Calculated properties

the Boltzmann equation for a metal (r2SCAN, scaled by Ziman's formula, with PBEsol's spin-orbit correction) predicts that AgSn4Se5 in I4/m has a phonon-limited resistivity at 77 K by Ziman's formula in r2SCAN, with any correction for spin-orbit coupling of 21.88 μΩ cm.

the Boltzmann equation for a metal (r2SCAN, scaled by Ziman's formula, with PBEsol's spin-orbit correction) predicts that IrZrHf₂N in #63 has a phonon-limited resistivity at 77 K by Ziman's formula in r2SCAN, with any correction for spin-orbit coupling of 7.80 μΩ cm.

the Boltzmann equation for a metal (r2SCAN, scaled by Ziman's formula, with PBEsol's spin-orbit correction) gives In₂PtCa in #63 a phonon-limited resistivity at 77 K by Ziman's formula in r2SCAN, with any correction for spin-orbit coupling of 3.35 μΩ cm.

the Boltzmann equation for a metal (r2SCAN, scaled by Ziman's formula, with PBEsol's spin-orbit correction) predicts that TaMoN in P4/nmm has a phonon-limited resistivity at 77 K by Ziman's formula in r2SCAN, with any correction for spin-orbit coupling of 1.73 μΩ cm.